{"formula": "Li2SnBi", "sg": "Fm-3m", "xc": "r²SCAN+rVV10", "crystallographic density D_x [g/cc]": 6.55, "energy above the convex hull of competing phases [meV atom⁻¹]": 75, "E_coh per atom [eV per atom]": 2.66, "density of states at the Fermi level [per eV per atom]": 0.33}
{"formula": "Ag2Te", "sg": "#62", "xc": "DFT (r2SCAN)", "crystallographic density D_x [g/cc]": 7.78, "energy above the convex hull of competing phases [meV atom⁻¹]": 32, "E_coh per atom [eV per atom]": 2.74, "expt.": "Ag2Te (P21/c): cohesive energy = 2.82 eV per atom (heats of formation); Ag2Te (hessite, P21/c): density = 8.405 g/cm³ (X-ray density)"}